First-principles data

LAK on r2SCAN geometries predicts that an In atom (bonded to 5 O; 2.73 Å from the defect) at an O vacancy holding one H (charge -1; as H on metal; the missing O was bonded to 1 In and 3 Zn; nearest metals In at 1.4 Å, Zn at 2.2 Å, Zn at 2.4 Å, Zn at 3.0 Å and In at 3.2 Å) in amorphous InGaZnO4 (remark: such values missed their lab check, which had only other elements; a learned potential made the glass; metals trap two of the electrons, and in HSE06 such forms are almost never as stable as charge +1; includes a lasting rearrangement of the glass) has a quadrupole coupling C_Q of ¹¹⁵In of 269 MHz.